Computed values

N on Ge's site with added H near the interface of pseudomorphic Si0.5Ge0.5 on Si(001), located in Si₀.₅Ge₀.₅, interface 1 at a distance of 3.1 Å by DFT (r2SCAN) (remark: one site in one model; not checked against measurements) → binding energy (positive if bound) relative to interstitial H 8.1 Å into the Si0.5Ge0.5 (Fermi level at the CBM of Si0.5Ge0.5) 1.38 eV